BaZnOSe in No. 156 / DFT (PBEsol) (remark: doubtful) / harmonic mean of the directional hole effective masses: 0.342 m₀
C4F12P2 in P-1 / PBEsol+D3(BJ) (remark: doubtful) / harmonic mean of the directional hole effective masses: 3.117 m₀
RhClIBr in No. 5 / rVV10 (remark: doubtful) / harmonic mean of the directional hole effective masses: 3.132 m₀
Al₅P₂AsSb₂ in No. 160 / optB86b-vdW / harmonic mean of the directional hole effective masses: 0.278 m₀
CsIF in No. 139 / r²SCAN+rVV10 / harmonic mean of the directional hole effective masses: 1.589 m₀
MgSiAsP in No. 24 / r²SCAN+D3(BJ) / harmonic mean of the directional hole effective masses: 0.317 m₀
FrK3Br4 in Cmmm / r2SCAN meta-GGA (remark: doubtful) / harmonic mean of the directional hole effective masses: 1.469 m₀
Zn5S4Se in Cm / r2SCAN meta-GGA / harmonic mean of the directional hole effective masses: 0.414 m₀
CdSnSSe in No. 187 / r2SCAN meta-GGA (remark: doubtful: the gap is so narrow that the bands may be inverted) / harmonic mean of the directional hole effective masses: 0.290 m₀
CdAg₂SnS₄ in No. 82 / OFR2 / harmonic mean of the directional hole effective masses: 0.288 m₀
In₂AlGaTe₂Se₂ in No. 1 / r2SCAN meta-GGA / harmonic mean of the directional hole effective masses: 0.540 m₀ / energy relative to the composition-weighted average of In₂AlGaSe₄ and In₂AlGaTe₄ in their Cm forms: 5.351 meV/atom
Lu2YAlO6 in R-3 / DFT-LDA / harmonic mean of the directional hole effective masses: 1.968 m₀